C9H13ClN2O2 [P-1] was studied in r2SCAN+rVV10, where its electron density of states mass equals 11 m_e, its effective density of conduction states at 300 K equals 9.8e+20 per cm³, its distance to the next conduction band equals 0.03 eV, its hole mass equals 15 m_e, its hole density of states mass equals 11 m_e and its effective density of valence states at 300 K equals 9e+20 per cm³. rruffite (Ca2Cu(AsO4)2·2H2O) was studied in r2SCAN, where its magnetisation equals 0.057 T. CsTlTiCl6 [P312] was studied in r2SCAN+rVV10, where its mean Bader charge (Cs) equals 0.90 e, its mean Bader charge (Tl) equals 0.79 e, its mean Bader charge (Ti) equals 2.12 e and its mean Bader charge (Cl) equals -0.63 e. RhSi4As4 [P1] was studied in r2SCAN, where its mean interband ε2 from 800 to 2500 nm equals 13. Within r2SCAN, CrCmPoO6 [P-31c] is found to have an electron density of states mass of 2.7 m_e, an effective density of conduction states at 300 K of 1.1e+20 per cm³, a distance to the next conduction band of its spin of 0.06 eV, a hole mass of 2.1 m_e, a hole density of states mass of 3.3 m_e and an effective density of valence states at 300 K of 1.5e+20 per cm³. C8HF7N2 [P3_2] was studied in HSE06, where its calculated band gap equals 4.23 eV. Tl2TeO3 [P2_1/c] was studied in r2SCAN+rVV10, where its field gradient Vzz (Te) equals -44.6 ×10²¹ V/m² and its field gradient's asymmetry (Te) equals 0.06. NaMgAl(SO4)3 [R3c] was studied in r2SCAN + SOC, where its valence spin splitting equals 0.00 meV and its conduction spin splitting equals 0.00 meV.